First-principles data

compound, case, theory, remark, SD (1σ) of the shift in O K-edge XANES centroid energy over 33 sites [eV], "change in centroid energy of an atom's O K-edge absorption on introducing the defect, averaged over the 3 sites with a first coordination shell of 1 Ga and 3 Zn [eV]", "change in centroid energy of an atom's O K-edge absorption on introducing the defect, averaged over the 5 sites with a first coordination shell of 2 In and 1 Ga [eV]", "ΔE_centroid(O K-edge), defect minus pristine at the same atom, mean of 3 sites bonded to 2 In, 1 Ga and 1 Zn [eV]", "ΔE_centroid(O K-edge), defect minus pristine at the same atom, mean of 4 sites bonded to 1 In, 1 Ga and 1 Zn [eV]", "ΔE_centroid(O K-edge), defect minus pristine at the same atom, mean of 4 sites bonded to 1 In, 1 Ga and 2 Zn [eV]"
amorphous InGaZnO4 of low density (5.53 g/cm³), O atom (of those within 4 Å) whose 1s level changes most at an O vacancy (charge +2), LAK with a full core hole on r²SCAN geometries, such values missed their lab check; a learned potential made the glass; some sites include a lasting rearrangement of the glass, 0.21, -0.33, 0.02, -0.20, -0.21, -0.17